{"compound": "ZrTiS2Se2", "space_group": "P3m1", "method": "optB88-vdW", "ΔH_f [eV per atom]": -1.4}
{"compound": "K2Au2GeSe4", "space_group": "Fddd", "method": "PBE", "ΔH_f [eV per atom]": -0.6}
{"compound": "ordered AlP₀.₈As₀.₂", "space_group": "I-4, no. 82", "method": "PET-OMat-S+D3(BJ) (machine-learned potential)", "ΔH_f [eV per atom]": -0.5}
{"compound": "Cu₃SSe₂", "space_group": "P3m1, no. 156", "method": "SevenNet-l3i5 (machine-learned potential)", "ΔH_f [eV per atom]": -0.1}